First-principles data

surface-bound CH3C(CH2)CH3 on aluminum-terminated Ni2Al3(10-11) | RPBE//rev-vdW-DF2 (remark: the same calculation in rev-vdW-DF2 missed its lab check on binding energies) | harmonic-oscillator adsorption free energy at 10 Pa, 200 °C 0.65 eV | harmonic-oscillator adsorption free energy at 10 Pa, 300 °C 0.92 eV | harmonic-oscillator adsorption free energy at 10 Pa, 400 °C 1.19 eV
amorphous phase of Ni36Al24C40, simulated melt quench, clamped nuclei | PBEsol + Kubo-Greenwood (remark: the same calculation in r2SCAN missed its lab check on glasses; some light atoms bonded to each other; not fully relaxed; a learned potential made the glass) | electrical resistivity in the T → 0 limit 282 μΩ·cm
Ta–O bond cleavage in TaO(OH)2-OTaO(OH)2 (Ta2O5 cluster model) by two HF molecules in aqueous solution, pathway with the new ligand coordinating to the metal first, 3 additional explicit waters, preformed etchant complex at 1 mol/L | PBE0-D3(BJ)/SMD//B3LYP-D4 (remark: this method missed its lab check; no saddle was found, so a constrained structure stands in for it; includes the metal's uptake of water; the metal may hold too few waters; forms with a further bridge, which can be much lower, were left out) | fourth transition-state free energy with respect to infinitely separated reactants (tantalum–oxygen bond cleavage, 25 °C) -79.7 kJ mol⁻¹
N2H4* → NH2NH* + H* on Cp-precovered Ru(10-15) (1.8 Cp/nm²), 1.69 nm² surface supercell | harmonic transition-state theory on rev-vdW-DF2 (remark: this method missed its lab check on clean surfaces' barriers; any barrier to entering the layer is left out) | log₁₀ of the reaction probability per gas-surface collision at 300 °C, without blocking by the layer 0.0
MgO in Fm-3m, N on O's site next to a vacancy of Mg, charge -1, spin 1, about C2v symmetry, nucleus: O with 5 Mg at 1.99 to 2.06 Å, 3.05 Å from the atom with the most spin, mean of 4 alike | HSE06 | Np↑ − Np↓ in the atom's PAW sphere 0.021 electrons
clean TiN(100), C atom (bonded to 3 H and N) of intact adsorbed MeNH2, at a coverage of 0.86/nm² | r2SCAN on r2SCAN+rVV10 geometries | ground-state q_Bader(C) 0.34 e | final-state partial charge on C from Bader analysis, including the charge of the core hole -0.89 e | Bader electrons gained by the adsorbate upon core-hole creation (overestimates the charge transfer) 0.66
(101) surface of α-cristobalite SiO2 with 4.9 Q³ silanols/nm², gain peak (mostly the O-H stretch of hydrogen-bonded OH bonded to Si) in the infrared difference spectrum (after less before, reacting groups only, field normal to the surface, 20 cm-1 line width) of the step B-O-H* + Hf(NMe2)4 → B-O-Hf(NMe2)3* + HNMe2 (earlier: BCl3 binds at O-H and loses Cl as HCl, then H2O replaces the grafted group's Cl with OH, releasing HCl (twice)), 1.6 nm² supercell | r2SCAN+rVV10 (remark: such values missed their lab check in r2SCAN+rVV10; the product may have lower forms) | harmonic vibrational wavenumber ν̃ 3378 1/cm
INT2 of the aqueous F⁻ cleavage of the Si–N bond in the SiF3–N(SiH3)2 silicon nitride model cluster, 6 further explicit waters, etchant at 1 mol/L, associative path; at this point: adduct | ωB97M-V/SMD//B3LYP-D4 | WBI of the Si–N bond to the leaving group 0.60 | IAO-derived charge of the silicon center 1.93 e | IAO charge on the leaving N -1.33 e | Si–O Wiberg index for the newly created bond 0.39
a-In–Ga–Zn–O with cation ratio In:Ga:Zn = 1:4:1, O atom (of a hydroxyl; neighbours Ga at 1.94 Å (which has 4 O), Zn at 2.04 Å (4 O); H at 0.970 Å; 0.97 Å from the defect) at interstitial H (charge +1; as a hydroxyl; nearest metals Ga at 2.5 Å, Zn at 2.5 Å, In at 3.0 Å, Ga at 3.4 Å and In at 3.4 Å), smeared by 1 eV, energy axis anchored to the peak position measured for ZnO | r2SCAN with a full core hole (remark: not checked against measurements; a learned potential made the glass) | O K-edge absorption cross section at the 1st of 2 peaks 1.65 Mb | absolute height of the 2nd of 2 peaks in the oxygen K-edge absorption spectrum 0.70 Mb
m-hafnium oxide, Sr–H complex (Sr_Hf–H_i), charge 0, spin 1/2, about C1 symmetry, nucleus: Sr with 7 O at 2.30 to 2.49 Å and 1 H at 2.75 Å, part of the defect, 2.36 Å from the atom with the most spin | PBEsol on HSE06 geometries (remark: this charge is never the stable one) | atomic spin population (Voronoi partitioning) 0.019 electrons
nickel germanide in #62, (001) slab, MnP-type structure, axes b < a < c, 17.4 Å slab, cut between atomic planes 1.00 Å apart, with Ge outermost on both sides, reconstructed in a cell of 5.31 × 6.91 Å, for the Ge atom 0.10 Å below the outermost atom | r²SCAN | partial charge from Bader analysis 0.12 e | nearest Ge–Ni separation 2.37 Å
intermediate in the gas-phase ligand-exchange reaction Mo(CH2CHCH2)4 + AlCl3 → Mo(CH2CHCH2)3Cl + Al(CH2CHCH2)Cl2, singlet, with both the reactant and the product bonds | PBE0-D3(BJ)//ωB97X-D3(BJ) (remark: not checked against measurements) | H_rel (298 K, separated reactants as zero) -35.1 kJ mol⁻¹
adsorbate-free Rh(111), Cl atom (bonded to P; one of 2 alike) of intact adsorbed PCl3, at a coverage of 1.01/nm² | r2SCAN ΔSCF on r2SCAN+rVV10 geometries (remark: not checked against measurements; at best metastable, as a reacted form is lower) | Cl 2p3/2 binding energy shift relative to Cl bonded to P in gas-phase PCl3 (work function of the adsorbate-free surface added) -2.05 eV | Cl 2p3/2 BE shift, initial-state part (adsorbate-free surface WF added, reference: Cl bonded to P in gas-phase PCl3) 0.57 eV | electronic relaxation part of the work-function-corrected chlorine 2p3/2 XPS shift vs. Cl attached to P in PCl3 vapour (Φ of the adsorbate-free surface added) -2.62 eV
H at an O vacancy near the interface of SiO2 with the polar faces of 4H-SiC, a-SiO2, 2.6 Å from interface 1 with the Si-terminated (0001) face of 4H-SiC | HSE06 (remark: one site in one model; shallow levels aren't counted; the passivant doesn't stay bonded at the defect) | thermodynamically stable charge state with EF at the 4H-SiC valence band maximum 1 e | q at EF = E_CBM (4H-SiC) -1 e
free-standing (210) slab of antipolar orthorhombic (Pbca) Hf0.5Zr0.5O2 with 8 cation layers, 6 H2O adsorbed on each side of the slab per 73 Å² cell, Hf and Zr on alternating planes, indexed to a 10.0 × 5.2 × 5.1 Å bulk cell | r2SCAN+rVV10 (remark: the same calculation in HSE06 missed its lab check; sensitive to the arrangement of H; the k-mesh can miss a band edge) | IP (bulk VBM, higher-vacuum-level side) 6.47 eV | ionisation potential from the bulk valence band maximum at the lower-vacuum-level face 6.31 eV
polar orthorhombic (Pca21) ZrO2 with Sc on 6.25% of the cation sites and Cl on 3.12% of the anion sites, stress-free, one quasi-random Zr30Sc2O62Cl2 cell, single domain, axis 1 the long one and 3 along the polarization as counted from fluorite | HSE06 (remark: not checked against measurements) | C44 83 GPa | C55 73 GPa | C66 110 GPa
amorphous indium-zinc oxide (1:1 In:Zn), In atom (with a share of the trapped electrons; neighbours O at 2.12, 2.23, 2.36 and 2.39 Å; nearest metal Zn at 2.63 Å; 1.79 Å from the defect) at an O vacancy with one H 4.1 Å away (charge -1; as H on metal; the missing O was bonded to 2 In and 2 Zn; the metals nearest to the vacant site are Zn at 1.6 Å, In at 1.8 Å, In at 2.5 Å, In at 3.1 Å and Zn at 3.3 Å) | r²SCAN (remark: such values missed their lab check, which had only other elements; a learned potential made the glass; metals trap two of the electrons, and in HSE06 such forms are almost never as stable as charge +1) | QCC C_Q for In-115 -319 MHz | EFG asymmetry parameter η 0.53
N on Si's site with added H near the interface of SiO2 on Si0.75Ge0.25(001) strained to Si, distance from interface 1 into the Si0.75Ge0.25: 2.4 Å | HISS (remark: one site in one model; shallow levels aren't counted; includes a wider rearrangement of the stack) | q(EF = E_VBM), Si0.75Ge0.25 1 e | q(EF = E_CBM), Si0.75Ge0.25 -1 e
bromellite (beryllium oxide), Be-site Ce (CeBe), optimal growth conditions for doping, Ce at -0.45 eV and Be at -0.13 eV on a chemical-potential scale where the pure elements are 0 | r2SCAN with HSE06 band edges (remark: not checked against measurements) | E_form at the VBM (q = +1) 1.19 eV | E_form at the VBM (q = 0) 8.52 eV | E_form at the VBM (q = -1) 17.01 eV | E_form at the VBM (q = -2) 25.85 eV | E_form at the VBM (q = -3) 34.86 eV | ΔHf (EF = E_VBM + Eg/2) 5.97 eV
one Ne atom on free-standing pristine monolayer 1H-MoTe2, in its well within the opening | r2SCAN+rVV10 | largest antiparallel atomic moment, magnitude in the PAW sphere 0.69 μB | μ_max (PAW sphere) 0.69 μB
a-In–Ga–Zn–O with cation ratio In:Ga:Zn = 1:3:6, O atom (neighbours Ga at 1.86 Å (which has 5 O), Zn at 1.87 Å (4 O), Zn at 1.91 Å (4 O); 2.98 Å from the defect) at an O vacancy (charge +2; the missing O was bonded to 1 Ga and 3 Zn; nearest metals Zn at 1.7 Å, Ga at 2.3 Å, Ga at 2.6 Å, Zn at 2.8 Å and Zn at 2.8 Å) | r2SCAN with a full core hole (remark: such values missed their lab check; a learned potential made the glass; includes a lasting rearrangement of the glass) | O K-edge XAS onset shift vs. the same atom in the defect-free structure -0.51 eV | change in oxygen K-edge X-ray absorption centroid energy from that of the same atom without the defect 0.24 eV
Al substituting for Ru at the coincidence interface of RuAl(110) with N-terminated TiN(111), antisite on the most compressed Ru site, 1 antisite per 1.64 nm², 13:21 surface-cell match, 11.3° rotation, TiN strained 1.7% and -1.2% | r²SCAN (remark: not checked against measurements; an idealized interface, with no sites tried inside the TiN) | solute segregation energy, referenced to a substitutional site in bulk RuAl (negative values favour segregation) -0.54 eV
gaseous CdBr, name: cadmium monobromide | binary-encounter-Bethe (BEB) theory on G0W0 levels//ωB97X-D3(BJ) (remark: not checked against measurements) | Maxwellian-averaged ionization rate coefficient at an electron temperature of 2 eV 5.7e-16 m³/s | Maxwellian-averaged ionization rate coefficient at an electron temperature of 3 eV 3.7e-15 m³/s | Maxwellian-averaged ionization rate coefficient at an electron temperature of 5 eV 2e-14 m³/s | Maxwellian-averaged ionization rate coefficient at an electron temperature of 10 eV 8.3e-14 m³/s
the gas-phase ligand exchange Ta((CH3)3CN)(N(CH3)2)3 + SiH2Cl2 → TaH((CH3)3CN)(N(CH3)2)2 + SiHCl2N(CH3)2 | transition-state theory with Eckart tunneling on PW6B95-D3(BJ)//ωB97X-D3(BJ) (remark: not checked against measurements) | base-10 logarithm of the limiting high-pressure rate constant k∞ in cm³ molecule⁻¹ s⁻¹ at 100 °C -18.8 | base-10 logarithm of the limiting high-pressure rate constant k∞ in cm³ molecule⁻¹ s⁻¹ at 200 °C -18.2 | base-10 logarithm of the limiting high-pressure rate constant k∞ in cm³ molecule⁻¹ s⁻¹ at 300 °C -17.8 | base-10 logarithm of the limiting high-pressure rate constant k∞ in cm³ molecule⁻¹ s⁻¹ at 400 °C -17.5
IGZO in #10, Ga–Li complex (GaZn–LiZn), Ga and Zn ordered in rows, charge +1, spin 1/2, about C1 symmetry, nucleus: Ga with 4 O at 1.83 to 1.88 Å, 2.65 Å from the atom with the most spin | PBEsol on HSE06 geometries | ⁶⁹Ga nuclear quadrupole coupling eQV_zz/h -8.53 MHz | atomic spin population (Voronoi partitioning) -0.002 electrons
Si4O5N2 glass, reaction Si-O + HBr → Si-Br + H-O of one molecule with one Si-O bond, one bond selected for low TS and product energies, r = 1.64 Å, CN(attacked Si) = 3 O + 1 N, CN(leaving O) = 2 Si, angle at the leaving atom 94° | PBE0-D3(BJ) on r2SCAN+rVV10 geometries (remark: the same calculation in r2SCAN+rVV10 missed its lab check on reaction energies; a learned potential made the glass) | ΔEr with respect to the isolated gas molecule and the empty glass host (exothermic if < 0) -0.49 eV
rhombohedral BaTiO3 in R3m, Bi on Ti's site | DD-RSH-CAM (remark: spin-orbit coupling matters here, and is left out; this method missed its lab check) | (1-/1+) transition level above the valence band 2.64 eV | (1-/1+) transition level below the conduction band 2.55 eV
amorphous gallium-zinc oxide (1:1 Ga:Zn), Ga atom (bonded to 4 O; 3.45 Å from the defect) at interstitial H (charge +1; as a hydroxyl; nearest metals Zn at 2.4 Å, Zn at 2.4 Å, Zn at 2.6 Å, Ga at 2.7 Å and Zn at 2.7 Å) | HSE06 on r2SCAN geometries (remark: such values missed their lab check; a learned potential made the glass; includes a lasting rearrangement of the glass) | C_Q (e²qQ/h) of ⁷¹Ga -21.3 MHz
gallium arsenide in #216, Zn interstitial at the As core of the perfect 60° dislocation, Burgers vector 1/2⟨110⟩, line along ⟨110⟩, glide plane (111), core structure: glide set, with a 5/7 ring and a single period, one defect per 16.0 Å of line | r²SCAN | dNN(Zn) at the dislocation core, q = 0 2.45 Å | Löwdin charge on Zn at the dislocation core in charge state 0 1.20 e | distance of the lowest-energy site from the dislocation core centre, charge state 0 3.8 Å | excess Voronoi volume of its most stable site in the clean dislocation core, for charge state 0 8.7 %
AlN(10-10) with coadsorbed NH2 and H, one on each first-layer Al and N atom, respectively, F atom (in F5W; bonded to W; accepting an H bond from N) of reacted WF6 (split into F5H2NW (with NH2 from the slab, on N) and F (on Al)), at a coverage of 1.08/nm² | r2SCAN+rVV10 (remark: other products may be lower) | F–W bond length 1.88 Å | H···acceptor distance of the hydrogen bond accepted from N 2.06 Å | vertical position with respect to the top non-H surface atom prior to adsorption 0.6 Å
Ge dangling bond (backed by two Si and one Ge) with N in place of the Ge near the interface of SiO2 on relaxed Si0.25Ge0.75(001), distance from interface 1 into the Si0.25Ge0.75: 1.4 Å | r²SCAN (remark: one site in one model; shallow levels aren't counted) | stable charge state for EF from EV to EC in Si0.25Ge0.75 0.00 e
solid Fe(C10H16N)2 (C10H16N has SMILES CC(C)(C)NCc1ccc[cH-]1), molecular crystal, P21, Z = 2 (primitive cell) | r2SCAN+rVV10//rev-vdW-DF2 (remark: the same calculation in rev-vdW-DF2 missed its lab check on differences between like compounds) | sublimation energy excluding zero-point and thermal contributions 142.0 kJ mol⁻¹ | molar enthalpy of sublimation at T = 298 K, taken as the electronic sublimation energy minus 2RT 137.1 kJ mol⁻¹